Crystal, Symmetry, Case, Functional, "Near-Fermi-level density of states (DOS, window half-width ≈ 0.4 eV) [states/eV per atom]"
Nb2Ru3, I4/mmm, -, vdW-DF-cx, 0.762
La2PdZnAs2O2, P-4m2, "neutral missing oxygen atom (v_O) (site 2 of 2), 32-atom cell", HSE06, 0.266
U2Co2In, P4/mbm, "zinc substituting for indium (Zn_In), 16.7% Zn", HSE06, 0.728
Pd2SnTe3Se3, Cm, "neutral missing selenium atom (v_Se) (next to 2 Pd and 1 Sn), 27-atom cell", AM05, 0.472